DFT results

Bi<sub>5</sub>Nb<sub>3</sub>O<sub>15</sub>(010) (space group Pnc2), outermost layer O, subsurface half a layer of O and O / r2SCAN+rVV10 / directionally averaged tensile surface stress 0.5 N/m
TiTaMoGa (space group P4mm), (100) surface, ending in half a plane of MoGa over TiTa / r²SCAN / directionally averaged tensile surface stress 2.1 N/m
6H-ZnSe (space group P63mc), (21-30) surface, ending in half a plane of ZnSe over ZnSe / r²SCAN / directionally averaged tensile surface stress 0.2 N/m
CaCuBi(10-10) (space group P6<sub>3</sub>/mmc), outermost layer half a layer of Ca, subsurface CuBi / r2SCAN+rVV10 / directionally averaged tensile surface stress -0.1 N/m
BaRuZn<sub>2</sub>Ga(100) (space group P4/mmm), outermost layer half a layer of BaZn, subsurface RuZnGa / r²SCAN / directionally averaged tensile surface stress 1.2 N/m
C<sub>16</sub>H<sub>10</sub>N<sub>4</sub>O<sub>8</sub>Zn<sub>2</sub>(10-1) (space group P2<sub>1</sub>/c), outermost layer 2 O (out of H<sub>2</sub>O<sub>4</sub>), subsurface half a layer of C, H<sub>2</sub>O<sub>2</sub> (out of H<sub>2</sub>O<sub>4</sub>) and CN / r2SCAN+rVV10 / directionally averaged tensile surface stress 0.0 N/m
epsilon-Ag<sub>3</sub>Sn(001), outermost layer AgSn, subsurface 2 Ag / r²SCAN / directionally averaged tensile surface stress 1.1 N/m
Cu<sub>2</sub>AuPSe<sub>4</sub>(001) (space group I-42m), outermost layer half a layer of Cu, subsurface 2 Se / r²SCAN / directionally averaged tensile surface stress 0.2 N/m